Calculated properties

r²SCAN run on DyTm5N6 (space group C2/m) finished: NN Tm–N separation = 2.38 angstrom, NN Dy–N separation = 2.42 angstrom
r2SCAN+rVV10 run on AsBrCu (space group R-3m, no. 166) finished: N(E_F) = 0.033 per eV per atom
r²SCAN run on CaMg3Al2 (space group C2/m) finished: unscreened free-carrier plasma energy ħω_p = 4.16 eV, lowest principal unscreened plasma frequency = 3.20 eV, lowest plasmon energy ħω_pl = 11.83 eV, plasmonic figure of merit −ε′/ε″ at 633 nm = 0.63, solar absorptivity of the opaque material = 28 %, VLT (10 nm film) = 17 %
r2SCAN+rVV10 run on Na2PbCdTe4 (space group I-4) finished: Cd 4d orbital occupancy per atom = 10, mean energy of the filled cadmium 4d states measured from the valence band edge = -8.14 eV, Pb 6s orbital occupancy per atom = 1.6, mean energy of the filled lead 6s states measured from the valence band edge = -8.66 eV, Pb 6p orbital occupancy per atom = 2.1, Te 5s orbital occupancy per atom = 1.8
r²SCAN run on AgAuGe2La (space group I-4m2, no. 119) finished: compression modulus = 95 GPa
r²SCAN run on AlCa2Ir2 (space group C2/c, no. 15) finished: average interband ε₂ between 800 and 2500 nm = 24
r²SCAN run on GaLiNa2P2 (space group Cmce, no. 64) finished: calculated smallest direct gap = 1.97 eV
r2SCAN+rVV10 run on CeNpAsO (space group P21) finished: ΔH_f = -2.11 eV per atom